{"compound": "amorphous InGaZnO4", "system": "12 O atoms (those within 4 Å of the defect) at an O vacancy (charge +2; the missing O was bonded to 1 In, 1 Ga and 2 Zn; nearest metals Zn at 2.2 Å, Zn at 2.4 Å, In at 2.4 Å, Ga at 3.0 Å and In at 3.6 Å)", "method": "DFT (r2SCAN)", "remark": "not checked against measurements; a learned potential made the glass; includes a lasting rearrangement of the glass; without the cell's charged background, about 0.2 eV higher per unit of positive charge", "average initial-state O 1s BE shift vs. the same atoms in the defect-free cell [eV]": 0.05}